- PtPd2Mg intermetallic [P4/mmm, tetragonal]: PBEsol (remark: without LO-TO splitting) top zone-centre optical mode 274 1/cm
- ordered AlAs0.6Sb0.4 [R3m, rhombohedral], fixed Ga5As3Sb2 cell: r2SCAN (remark: without LO-TO splitting) top zone-centre optical mode 383 1/cm
- LiThNS [R-3m, rhombohedral]: PET-MAD-S 1.6 (machine-learned potential) (remark: without LO-TO splitting) top zone-centre optical mode 544 1/cm
- scandium molybdenum carbide ScMoC2 [P6_3/mmc, hexagonal]: SG4 (remark: without LO-TO splitting) top zone-centre optical mode 650 1/cm